[transition-state theory on optB88-vdW//r2SCAN+rVV10] clean Ru(0001), reaction MoCl5 → MoCl5* (between the inhibitors) at a full inhibitor layer of ethanol (bound by EtOH → C2H5O* + ½ H2; 5.7 per nm²), 1.57 nm² surface unit cell, gas-phase pressure of 10 Pa (remark: not checked against measurements; from a constrained structure, not a true saddle; the adsorbed precursor is ionized, so this holds only at about one per cell; the inhibitors move aside, over an unknown barrier; the top may be a constrained point on the way into the layer; with estimated vibrations): Arrhenius activation energy of the reaction from the adsorbed state (400 °C) = 0.41 eV, log10 of the rate constant of the reaction from the adsorbed state in s⁻¹ (400 °C) = 9.1
[rev-vdW-DF2 on r2SCAN+rVV10 geometries] one Br atom on free-standing pristine monolayer h-BN (remark: barely checked against measurements): binding energy (at its deepest site, against the free atom, positive if bound) = 0.59 eV, energy relative to ½ Br2 (at its deepest site) = 0.65 eV